Computed values

HSE06 run on CaMg2S3 (space group P-3m1) finished: formation energy = -1.81 eV/atom
PET-OMat-S (machine-learned potential) run on MgIn4Ga4 (space group I4/mmm) (remark: doubtful: it relaxed to a cell whose proportions differ from the given one's by over 8%) finished: formation energy = 0.01 eV/atom
AM05 run on Cs4Ca2Cl4I3Br (space group Amm2) (remark: doubtful: it includes the strain energy of another functional's geometry) finished: formation energy = -2.27 eV/atom
r²SCAN run on Sr4Cu4Bi3Sb (space group Imm2) finished: formation energy = -0.69 eV/atom
GGA-PBEsol run on CaAg3In (space group I4mm) finished: formation energy = -0.17 eV/atom
PBEsol+D3(BJ) run on In2TeSe (space group Cm) (remark: doubtful: it includes the strain energy of another functional's geometry) finished: formation energy = -0.28 eV/atom
GGA-PBEsol run on MgTaRh2 (space group I4/mmm) finished: formation energy = -0.55 eV/atom
N12 run on HfTa2Co4Ge2Si2 (space group Immm) (remark: doubtful: it includes the strain energy of another functional's geometry) finished: formation energy = -0.77 eV/atom
r²SCAN run on CsKAg2F6 (space group I422) finished: formation energy = -2.08 eV/atom
LDA run on InGa3As2Sb2 (space group Cmm2) (remark: doubtful: it includes the strain energy of another functional's geometry) finished: formation energy = -0.15 eV/atom
r²SCAN+rVV10 run on NiGeO3 (space group R-3) (remark: doubtful: it includes the strain energy of another functional's geometry) finished: formation energy = -1.63 eV/atom
HSE06 run on MnNi3Se4 (space group P-43m) (remark: doubtful: it includes the strain energy of another functional's geometry) finished: formation energy = -0.11 eV/atom
r²SCAN+D3(BJ) run on Ga4TeSeS2 (space group Pm) finished: formation energy = -0.66 eV/atom
GGA-PBEsol run on Mg3ZrCu4 (space group R-3m) finished: formation energy = -0.08 eV/atom
GGA-PBEsol run on RuPd3SiGe3 (space group Pm) finished: formation energy = -0.50 eV/atom
GGA-PBEsol run on SrMg2Ag4 (space group I4/mmm) finished: formation energy = -0.24 eV/atom
GGA-PBEsol run on Cs2Cd2SnTe4 (space group C2/m) finished: formation energy = -0.65 eV/atom
r²SCAN+D3(BJ) run on Li2IrI6 (space group P-31m) finished: formation energy = -0.89 eV/atom
vdW-DF-cx run on Ti2Ru (space group Cmcm) (remark: doubtful: it includes the strain energy of another functional's geometry) finished: formation energy = -0.52 eV/atom
WC run on Cs2Ga3 (space group I4/mmm) (remark: doubtful: it includes the strain energy of another functional's geometry) finished: formation energy = -0.16 eV/atom
GGA-PBEsol run on Cu3SnSb (space group P2_1/m) finished: formation energy = 0.06 eV/atom
PET-OMat-S (machine-learned potential) run on Sc3BiSe4S2 (space group P21/m) finished: formation energy = -1.36 eV/atom
LDA run on Cd2Ga8P8SeS (space group Pm) (remark: doubtful: it includes the strain energy of another functional's geometry) finished: formation energy = -0.41 eV/atom
HSE06 run on BaPb3Ca4Te8 (space group I4/mmm) finished: formation energy = -1.32 eV/atom
AM05 run on Y3Pd3Zn2Cd (space group Amm2) (remark: doubtful: it includes the strain energy of another functional's geometry) finished: formation energy = -0.69 eV/atom
PET-OMAD-S (machine-learned potential) run on Mg4Sn3GeN8 (space group P1) finished: formation energy = -0.52 eV/atom
PET-OMAD-S (machine-learned potential) run on Sn6Ge2TeSe7 (space group I4/mmm) finished: formation energy = -0.36 eV/atom
SevenNet-0 (machine-learned potential) run on TlSO2F (space group P2_1/m) finished: formation energy = -1.41 eV/atom
r²SCAN run on Sc4TiIn5 (space group P4/mmm) finished: formation energy = -0.50 eV/atom
GGA-PBEsol run on Al3Ga3P5As (space group P1) finished: formation energy = -0.47 eV/atom
r²SCAN run on NaAu3Co4O8 (space group Imm2) finished: formation energy = -1.05 eV/atom
r²SCAN+SOC run on hexagonal Ti3Sn finished: formation energy = -0.33 eV/atom